First-principles data

MoMn2 [P63/mmc] / r2SCAN meta-GGA / ħω_p 1.73 eV / root-mean-square Fermi velocity 1.42 ×10⁵ m/s / ρ_0 × λ 25.7 ×10⁻¹⁶ Ω m² / ω_p,min 1.47 eV / maximum plasma energy ħω_p 2.17 eV / ρ × λ (best axis) 17.0 ×10⁻¹⁶ Ω m²
rhombohedral Al₄PtNi₃ [R3] / r2SCAN meta-GGA / ħω_p 2.59 eV / root-mean-square Fermi velocity 3.71 ×10⁵ m/s / ρ_0 × λ 29.4 ×10⁻¹⁶ Ω m² / ω_p,min 2.56 eV / maximum plasma energy ħω_p 2.64 eV / ρ × λ (best axis) 28.7 ×10⁻¹⁶ Ω m²
orthorhombic AuLa₄GeN [Cmcm] / r2SCAN meta-GGA / ħω_p 0.66 eV / root-mean-square Fermi velocity 2.06 ×10⁵ m/s / ρ_0 × λ 259 ×10⁻¹⁶ Ω m² / ω_p,min 0.58 eV / maximum plasma energy ħω_p 0.78 eV / ρ × λ (best axis) 204 ×10⁻¹⁶ Ω m²
hexagonal NiLa₂ [P6̄2m] / r2SCAN meta-GGA / ħω_p 3.06 eV / root-mean-square Fermi velocity 2.96 ×10⁵ m/s / ρ_0 × λ 17.3 ×10⁻¹⁶ Ω m² / ω_p,min 2.89 eV / maximum plasma energy ħω_p 3.38 eV / ρ × λ (best axis) 13.3 ×10⁻¹⁶ Ω m²
orthorhombic V₂TiC₂ [Immm] / r2SCAN meta-GGA / ħω_p 3.61 eV / root-mean-square Fermi velocity 3.95 ×10⁵ m/s / ρ_0 × λ 15.7 ×10⁻¹⁶ Ω m² / ω_p,min 2.20 eV / maximum plasma energy ħω_p 4.21 eV / ρ × λ (best axis) 11.6 ×10⁻¹⁶ Ω m²
tetragonal Ga₄ZnPd₃Ba₂ [P4̄m2] / r2SCAN meta-GGA / ħω_p 4.22 eV / root-mean-square Fermi velocity 5.30 ×10⁵ m/s / ρ_0 × λ 15.3 ×10⁻¹⁶ Ω m² / ω_p,min 2.95 eV / maximum plasma energy ħω_p 4.73 eV / ρ × λ (best axis) 12.0 ×10⁻¹⁶ Ω m²
orthorhombic SnAuCa [Imm2] / r2SCAN meta-GGA / ħω_p 3.49 eV / root-mean-square Fermi velocity 5.66 ×10⁵ m/s / ρ_0 × λ 26.2 ×10⁻¹⁶ Ω m² / ω_p,min 3.25 eV / maximum plasma energy ħω_p 3.79 eV / ρ × λ (best axis) 17.3 ×10⁻¹⁶ Ω m²
monoclinic Au₈Cu₂Mg [C2/m] / r2SCAN meta-GGA / ħω_p 7.15 eV / root-mean-square Fermi velocity 10.7 ×10⁵ m/s / ρ_0 × λ 10.7 ×10⁻¹⁶ Ω m² / ω_p,min 6.94 eV / maximum plasma energy ħω_p 7.49 eV / ρ × λ (best axis) 9.97 ×10⁻¹⁶ Ω m²
monoclinic Au₂CuLa [C2/c] / r2SCAN meta-GGA / ħω_p 3.53 eV / root-mean-square Fermi velocity 4.13 ×10⁵ m/s / ρ_0 × λ 17.9 ×10⁻¹⁶ Ω m² / ω_p,min 3.04 eV / maximum plasma energy ħω_p 4.12 eV / ρ × λ (best axis) 13.7 ×10⁻¹⁶ Ω m²
orthorhombic PtRuMg₄La₂ [Amm2] / r2SCAN meta-GGA / ħω_p 2.77 eV / root-mean-square Fermi velocity 3.33 ×10⁵ m/s / ρ_0 × λ 24.0 ×10⁻¹⁶ Ω m² / ω_p,min 1.82 eV / maximum plasma energy ħω_p 3.61 eV / ρ × λ (best axis) 13.9 ×10⁻¹⁶ Ω m²
orthorhombic HgH (mercury(I) hydride) [Fddd] / r²SCAN+rVV10 / ħω_p 1.51 eV / root-mean-square Fermi velocity 4.74 ×10⁵ m/s / ρ_0 × λ 127 ×10⁻¹⁶ Ω m² / ω_p,min 0.06 eV / maximum plasma energy ħω_p 2.21 eV / ρ × λ (best axis) 62.4 ×10⁻¹⁶ Ω m²
hexagonal Al₂InAu₂ [P6₃/mmc] / r2SCAN meta-GGA / ħω_p 6.44 eV / root-mean-square Fermi velocity 9.11 ×10⁵ m/s / ρ_0 × λ 11.7 ×10⁻¹⁶ Ω m² / ω_p,min 5.50 eV / maximum plasma energy ħω_p 6.86 eV / ρ × λ (best axis) 10.7 ×10⁻¹⁶ Ω m²
orthorhombic Sn₂WTi₈ [Immm] / r2SCAN meta-GGA / ħω_p 1.90 eV / root-mean-square Fermi velocity 1.90 ×10⁵ m/s / ρ_0 × λ 27.9 ×10⁻¹⁶ Ω m² / ω_p,min 1.20 eV / maximum plasma energy ħω_p 2.43 eV / ρ × λ (best axis) 17.8 ×10⁻¹⁶ Ω m²
YTi2 [Cmcm] / r2SCAN meta-GGA / ħω_p 2.18 eV / root-mean-square Fermi velocity 2.39 ×10⁵ m/s / ρ_0 × λ 26.6 ×10⁻¹⁶ Ω m² / ω_p,min 1.60 eV / maximum plasma energy ħω_p 2.74 eV / ρ × λ (best axis) 17.6 ×10⁻¹⁶ Ω m²
monoclinic Sc₆Si₂SeS₃ [C2/m] / r2SCAN meta-GGA / ħω_p 3.79 eV / root-mean-square Fermi velocity 5.94 ×10⁵ m/s / ρ_0 × λ 21.2 ×10⁻¹⁶ Ω m² / ω_p,min 3.36 eV / maximum plasma energy ħω_p 4.01 eV / ρ × λ (best axis) 18.7 ×10⁻¹⁶ Ω m²
monoclinic Tl₄Ba [C2/m] / r2SCAN meta-GGA / ħω_p 3.25 eV / root-mean-square Fermi velocity 5.54 ×10⁵ m/s / ρ_0 × λ 27.6 ×10⁻¹⁶ Ω m² / ω_p,min 2.71 eV / maximum plasma energy ħω_p 3.71 eV / ρ × λ (best axis) 21.5 ×10⁻¹⁶ Ω m²